* elementary step *SiO → *O + *Si on Ru(0001): optB88-vdW//rev-vdW-DF2 (remark: not checked against measurements) ΔE of reaction with adsorbates at infinite separation -0.37 eV
* elementary step *AlO → *Al + *O on Mo(110): rev-vdW-DF2 (remark: this method puts whole depositions too far uphill) ΔE of reaction with adsorbates at infinite separation -0.28 eV
* a-SiO2 with an OH site density of 4.1 sites/nm², reaction Mo(cht)(CO)3 → Mo(cht)(CO)2* + CO (Mo(cht)(CO)3 = tricarbonyl(cycloheptatriene)molybdenum) at a full inhibitor layer of bis(dimethylamino)dimethylsilane (bound by SiMe2(NMe2)2 + H* → SiC4H12N* + C2H7N; 2.1 per nm²), less one molecule per cell,, simulation cell cross-section 1.45 nm²: r²SCAN+rVV10 (remark: not checked against measurements; one patch of a glass that a learned potential made; the reference layer relaxed to a lower form; the separated products may be too high; the slab has a lower form) ΔE, separated reactants → separated products 1.44 eV